Calculated properties

With HSE, we obtain for orthorhombic Nd2S3 a lattice contribution to the a-axis thermal conductivity at 300 K (HSE06 + BTE) of 2.63 W/m·K, a HSE06-BTE κ_l ∥ b at 300 K of 4.08 W/m·K, a component of the lattice thermal conductivity tensor along c at 300 K (DFT-HSE06, BTE) of 2.59 W/m·K, a phonon MFP at 50% of cumulative κ_L at 300 K from the HSE06 Boltzmann transport equation of 24.0 nm, a Tr(κ_L)/3 of the isotope-pure crystal at 300 K from the phonon Boltzmann equation with HSE06 of 3.14 W/m·K and a four-phonon scattering fraction for heat-carrying phonons at 300 K (BTE, HSE06) of 5.5 %. In experiments on it, the thermal conductivity is 2.26 W/(m K) (α, 300 K, approximate).

Calculations on BaMo2O4(AsO4)2 (P21/c, No. 14) with r²SCAN yield a volumetric mass density of 4.50 g/cm3, an energy relative to competing phases of -3 meV per atom and an E_coh per atom of 5.12 eV atom⁻¹.

Calculations on TaTeS (P21/m, No. 11) with the Boltzmann equation for a metal (r²SCAN, scaled by Ziman's formula, with PBEsol's spin-orbit correction) yield a phonon contribution to the resistivity at 77 K from Ziman's formula with the r2SCAN functional and any spin-orbit coupling (SOC) correction of 35.37 μΩ cm.

Calculations on Li5PdZn (R3m, No. 160) with G0W0 from r²SCAN yield a G0W0 quasiparticle lifetime of electrons 2 eV above the Fermi level of 3.3 fs, a hot-electron inelastic mean free path at 2 eV calculated with G0W0 of 3.1 nm, a hot-electron inelastic mean free path at 5 eV calculated with G0W0 of 0.82 nm, a hot-hole lifetime at 2 eV (G0W0) of 8.4 fs and a hole IMFP at 2 eV (G0W0) of 1.9 nm.

Calculations on GdCuS2 (P21/c, No. 14) with Boltzmann equation in the hybrid HSE06 yield an off-diagonal share of the lattice thermal conductivity at 300 K in an HSE06 BTE calculation of 13.66 % and a mode-averaged relative phonon linewidth ⟨Γ/ω⟩ (HSE06 + BTE, 300 K) of 4.56 %.

With r²SCAN, we obtain for Hf2Se (P63/mmc, No. 194) a width of the spectral range with hyperbolic behavior of 0.00 eV, a C* value in CIELAB colour space of 2, a CIE 1976 lightness (L*) of 73.5, an a* (redness/greenness) of -1, a color coordinate b* of 1 and a smallest principal value of ħω_p of 1.53 eV.

Calculations on cubic Na3SbSe4 with HSEsol yield a static dielectric constant κ of 13.1.

Calculations on Zr2ZnAs (P4/nmm) with r²SCAN (remark: the magnetic order is undecided) yield a magnetic moment of 0.06 μB/atom.

With r²SCAN, we obtain for ZrZn2Ga (P4/mmm, No. 123) a phonon-limited resistivity at 300 K along the most conductive direction (r2SCAN, with any spin-orbit correction) of 12.20 μΩ cm.

With perturbation theory (r²SCAN), we obtain for MgSnAsP (I212121) a high-frequency dielectric constant used as input to AMSET of 8.9.

Calculations on CsCl-type NiGa (spin-orbit: if heavy) with r²SCAN yield a logarithmic moment ω_log of the Eliashberg spectral function at the r2SCAN level, after any spin-orbit correction of 12.8 meV, a r2SCAN London penetration depth λ_L in the clean limit, including any SOC correction of 32 nm, an intrinsic coherence length ξ_0 (r²SCAN, SOC-corrected where applicable) of 961 nm, a spread of the SC gap Δ(k) over the FS (r2SCAN, incl. any SOC correction) of 117 %, a λ⟨ω²⟩ (r2SCAN, with any SOC correction) of 114 meV² and a clean-limit depairing current density of 9.95 MA/cm².

Calculations on K3DyNb2O8 (P-3m1) with r²SCAN yield a volumetric mass density of 4.03 g/cm3 and an energy relative to competing phases of 25 meV per atom.

Calculations on CdZnSi2P4 (I-4) with DD-r²SCANH with spin-orbit coupling yield a calculated band gap of 2.20 eV.

With r²SCAN, we obtain for the (1 1 1) facet of Fe6Ga2B (Fm-3m, No. 225) a workfunction of 4.68 eV.

With r²SCAN+rVV10, we obtain for Cu2MgGeSe4 (I-42m, No. 121) a shear modulus μ of 24 GPa and an E-modulus of 65 GPa.

With r²SCAN, we obtain for YZr3Al8 (P3m1) (spin-orbit: if heavy) a logarithmic moment ω_log of the Eliashberg spectral function at the r2SCAN level, after any spin-orbit correction of 23.2 meV and a λ × mean-squared phonon energy of 116 meV².

With r²SCAN, harmonic, we obtain for Sc4SiSe3 (I4/mmm, No. 139) (element: Si) a lowest Γ-point optical phonon frequency (r2SCAN, negative if imaginary) of 101 cm^-1, a highest Γ-point phonon frequency without LO-TO splitting (r2SCAN) of 368 cm^-1, a r2SCAN minimum phonon frequency ω_min over cell-doubling modes (< 0 if imaginary) of 72 cm^-1, a largest imaginary phonon frequency (r2SCAN, given as negative, 0 if none) of 0 cm^-1, a highest frequency in the r²SCAN phonon dispersion of 371 cm^-1 and a r2SCAN phonon frequency averaged over all modes of 188 cm^-1.

With r²SCAN, we obtain for Ta3Si2 (P4/mbm) an E_p,mid/E_p,max of the three principal plasma energies of 1, a flat-surface solar absorptance of 42 %, a luminous transmittance in daylight (10 nm film) of 22 %, a −ε′/ε″ (633 nm) of 0.02, a reflectivity at 633 nm of 56 % and a reflectance difference between polarizations at 633 nm of 0 points.

With r²SCAN, we obtain for AgZnGaTe3 (I-42d, No. 122) a shear modulus μ of 20 GPa and an E-modulus of 53 GPa.

Calculations on CuPdF4 (C2/m, No. 12) with r²SCAN yield a volumetric mass density of 5.33 g/cm3, an energy relative to competing phases of 8 meV per atom and an E_coh per atom of 3.53 eV atom⁻¹.

Calculations on Y2RuO6 (P21/c, No. 14) with r²SCAN yield a calculated band gap of 0.12 eV.

Calculations on SrGa(BO3)F2 (P-62c, No. 190) with r²SCAN yield a bulk modulus K of 87 GPa.

Calculations on CaZnGa4 (P6/mmm, No. 191) with r²SCAN yield a mean atomic volume of 19.1 Å³ per atom.

With r²SCAN, we obtain for ScNbRu2 (Fm-3m, No. 225) an E_form of -0.59 eV atom⁻¹.